RuOF4(ads) → RuF4(ads) + O(ads) on Ru(0001) at a C2H5 precoverage of 4.9 nm⁻², surface cell area 1.02 nm²; rev-vdW-DF2 (remark: the layer has a lower arrangement that the search missed; the saddle has no imaginary mode on a rigid slab; the search may have missed a lower arrangement of the layer); dTS(Ru-O), breaking bond 2.75 angstrom; q_ads(TS), net Bader charge -2.07 e; zero-point energy correction to the forward activation energy -0.01 eV
the reaction Ru(acac)3* → Ru(acac)2* + acac* on Al-terminated RuAl(100) precovered with 11.2 H per nm², 1.61 nm² cell, acac: acetylacetonate; rev-vdW-DF2; dTS(Ru-O), breaking bond 3.24 angstrom; rigid-slab imaginary frequency at the first-order saddle point, given as a positive number 100 cm^-1; q_ads(TS), net Bader charge -2.46 e; zero-point energy correction to the forward activation energy -0.02 eV